DFT results

strontium palladium silicide SrPdSi (P213) by phonons alone in r2SCAN, at 300 K => electron mean free path λ at 300 K (r2SCAN) 14.6 nm
Zr-Ni-Bi compound ZrNiBi (F-43m) by phonons alone in r2SCAN, at 300 K => electron mean free path λ at 300 K (r2SCAN) 2.5 nm
Sc-Rh-Ir compound Sc2RhIr (Fm-3m) by phonons alone in r2SCAN, at 300 K => electron mean free path λ at 300 K (r2SCAN) 53.3 nm
Li-Ca-Ga compound LiCa2Ga (Fm-3m) by phonons alone in r2SCAN, at 300 K => electron mean free path λ at 300 K (r2SCAN) 7.0 nm
YThSbTe (P4/mmm) by phonons alone in r2SCAN, at 300 K => electron mean free path λ at 300 K (r2SCAN) 4.3 nm
strontium copper germanide SrCuGe3 (I4mm) by phonons alone in r2SCAN, at 300 K => electron mean free path λ at 300 K (r2SCAN) 12.6 nm
molybdenum phosphide MoP2 (Cmc21) by phonons alone in r2SCAN, at 300 K => electron mean free path λ at 300 K (r2SCAN) 16.8 nm
cubic perovskite CaNiH3 by phonons alone in r2SCAN, at 300 K => electron mean free path λ at 300 K (r2SCAN) 57.9 nm
sodium lanthanum copper phosphide NaLaCu2P2 (P-3m1) by phonons alone in r2SCAN, at 300 K => electron mean free path λ at 300 K (r2SCAN) 16.8 nm
Mg2ZnIn (P4/mmm) by phonons alone in r2SCAN, at 300 K => electron mean free path λ at 300 K (r2SCAN) 13.4 nm
Nb-W compound NbW (Cmme) by phonons alone in r2SCAN, at 300 K => electron mean free path λ at 300 K (r2SCAN) 10.8 nm
LaCoGeSi2 (I4mm) by phonons alone in r2SCAN, at 300 K => electron mean free path λ at 300 K (r2SCAN) 6.6 nm